Ca₂GaAl in R3m
functional: rVV10
remark: doubtful: differences from other cells or methods may come from unequal k-meshes, smearings or other settings
lowest optical-branch frequency at the BZ center (negative for an imaginary mode): 81.34 cm^-1

NbMoCN in R3m
functional: PBEsol
mean atomic volume: 11 A^3/atom